With r²SCAN, we obtain for a Nb6Mn5Ru(001) slab in Immm, #71 (thickness t = 19.4 Å) a density of states within about 0.2 eV of the Fermi level of 0.497 states/eV per atom.
Calculations on a Ba2GaAsP(100) slab in Pmmn, #59 (thickness t = 6.4 Å) with WC yield a density of states within about 0.2 eV of the Fermi level of 0.371 states/eV per atom.
Calculations on a Nb3W4Mo(110) slab in P4mm, #99 (thickness t = 4.5 Å) with HSE06 yield a density of states within about 0.2 eV of the Fermi level of 0.991 states/eV per atom.
With r²SCAN+SOC, we obtain for a HfPd2In(110) slab in P4/mmm, #123 (thickness t = 9.5 Å) a density of states within about 0.2 eV of the Fermi level of 0.515 states/eV per atom.
Calculations on Mg4In3 in Immm with MGGAC yield a density of states within about 0.2 eV of the Fermi level of 0.368 states/eV per atom.
With PBEsol, we obtain for the (11-20) surface of Ti2AlC in R3m (7.6 Å film) a density of states within about 0.2 eV of the Fermi level of 0.830 states/eV per atom.
With r²SCAN+D3(BJ), we obtain for GaAlAs2 in Imm2 a density of states within about 0.2 eV of the Fermi level of 0.334 states/eV per atom.
Calculations on CaCu2Si in P63/mmc, #194 with r²SCAN+rVV10 yield a density of states within about 0.2 eV of the Fermi level of 0.349 states/eV per atom.
With r²SCAN, we obtain for a Pd2AsTe(11-20) slab in P-6m2, #187 (thickness t = 6.0 Å) a density of states within about 0.2 eV of the Fermi level of 0.462 states/eV per atom.
With HISS, we obtain for a CaBSi(11-20) slab in P-6m2, #187 (thickness t = 8.8 Å) (remark: doubtful) a density of states within about 0.2 eV of the Fermi level of 0.283 states/eV per atom.
With r²SCAN, we obtain for Ba2SrMg in P4mm, #99 a density of states within about 0.2 eV of the Fermi level of 1.292 states/eV per atom and a mean Fermi velocity of 2.678 10⁵ m/s.
With HSE03, we obtain for a SrNiSi2(11-20) slab in R3m, #160 (thickness t = 5.8 Å) a density of states within about 0.2 eV of the Fermi level of 0.362 states/eV per atom.
Calculations on a L21 VNi2Ga(110) slab (thickness t = 4.0 Å) with PBEsol yield a density of states within about 0.2 eV of the Fermi level of 0.877 states/eV per atom.
Calculations on TiZnBi in I4/mmm, #139 with PBEsol yield a density of states within about 0.2 eV of the Fermi level of 0.650 states/eV per atom, a shear modulus (Hill average) of 43.34 GPa, a Young's modulus (Hill average) of 109.1 GPa, an elastic constant C11 of 118.5 GPa, an elastic constant C12 of 56.42 GPa and an elastic constant C13 of 49.32 GPa.
Calculations on the (010) surface of Rh2CoCu2Al5 in Amm2 (8.3 Å film) with PBEsol yield a density of states within about 0.2 eV of the Fermi level of 0.423 states/eV per atom, a spin polarisation near the Fermi level of -1.20 % and a largest spin moment on one atom of 0.296 μB.
Calculations on VCo8 in I4/mmm, #139 with PBEsol (remark: doubtful) yield a density of states within about 0.2 eV of the Fermi level of 1.196 states/eV per atom, a spin polarisation near the Fermi level of -56.44 %, a shear modulus (Hill average) of 120.5 GPa, a Young's modulus (Hill average) of 309.0 GPa, an elastic constant C11 of 428.2 GPa and an elastic constant C12 of 90.05 GPa.